Computed values

rhombohedral Nb₂Zr₂Hf₃N₇ (space group R3m), substitutional tin impurity at the hafnium site (Sn_Hf) (site 2 of 3), 16.7% Sn; DFT (PBEsol); electronic density of states near the Fermi level (within about 0.4 eV): 0.309 states/eV per atom
tetragonal Al₄Ni₃Pt (space group I4/mmm), neutral antisite aluminum on the platinum sublattice (Al_Pt), 32-atom cell; HSE12; electronic density of states near the Fermi level (within about 0.4 eV): 0.236 states/eV per atom
monoclinic Al₄Ca₅ (space group C2/m), neutral calcium-site vacancy (V_Ca) (7-fold site), 36-atom cell; SOGGA11; electronic density of states near the Fermi level (within about 0.4 eV): 0.746 states/eV per atom
tetragonal GaZnTiHf (space group I4̄m2), neutral antisite zinc on the titanium sublattice (Zn_Ti), 32-atom cell; AM05; electronic density of states near the Fermi level (within about 0.4 eV): 0.715 states/eV per atom
monoclinic ordered SnSe₀.₇₅S₀.₂₅Te (space group Cm); r2SCAN meta-GGA; electronic density of states near the Fermi level (within about 0.4 eV): 0.241 states/eV per atom
cubic La₃CaSe₄ (space group Pm3̄m), neutral antisite selenium on the calcium sublattice (Se_Ca), 32-atom cell; HSE06 hybrid DFT; electronic density of states near the Fermi level (within about 0.4 eV): 0.266 states/eV per atom
triclinic Al₂ZnY₈ (space group P1̄), substitutional lutetium impurity at the yttrium site (Lu_Y) (next to 2 Al, 10 Y and 1 Zn), 1 in 24; DFT (PBEsol); electronic density of states near the Fermi level (within about 0.4 eV): 1.054 states/eV per atom
cubic GaCoRuMn (space group F4̄3m), neutral antisite cobalt on the manganese sublattice (Co_Mn), 32-atom cell; BEEF-vdW; electronic density of states near the Fermi level (within about 0.4 eV): 0.885 states/eV per atom; spin polarization near E_F: 46.56 %; total magnetic moment per cell: 25.29 μ_B; largest local spin magnetic moment μ_spin: 2.752 μ_B
orthorhombic Y₂Ge₅ (space group Pmmn); DFT (PBEsol); electronic density of states near the Fermi level (within about 0.4 eV): 0.382 states/eV per atom; VRH shear modulus G: 51.60 GPa; polycrystalline Young's modulus (Hill): 127.8 GPa; ν (Hill average): 0.238; longitudinal sound velocity v_l (polycrystalline): 4.867 km/s; isotropic aggregate V_S: 2.854 km/s
hexagonal Pt₃Ti₂Zr₃ (space group P6₃/mcm), neutral titanium self-interstitial (Tiᵢ), 32-atom cell; r2SCAN+SOC; electronic density of states near the Fermi level (within about 0.4 eV): 0.940 states/eV per atom
triclinic In₄Pd₅Pt₄ (space group P1̄); r2SCAN+rVV10; electronic density of states near the Fermi level (within about 0.4 eV): 0.398 states/eV per atom
tetragonal RhNbTaTi (space group P4mm), substitutional gold impurity at the rhodium site (Au_Rh), 12.5% Au; MVS; electronic density of states near the Fermi level (within about 0.4 eV): 0.739 states/eV per atom